Simulation summary

formula  symmetry  system  method  remark  top zone-centre optical mode [cm-1]
rhombohedral ordered AlAs₀.₄Sb₀.₆  R3m  -  PET-OMat-S (machine-learned potential)  without LO-TO splitting  356
La2NiZnSb4  P-4m2  -  PET-OMat-S (machine-learned potential)  without LO-TO splitting  175
tetragonal B₂AsSb  P-4m2  ε_biax = +2% in the (001) plane, all other strains zero  LDA  without LO-TO splitting  653
orthorhombic HfZrTi₂Si₄  Pmmm  -  PET-OMat-S (machine-learned potential)  without LO-TO splitting  361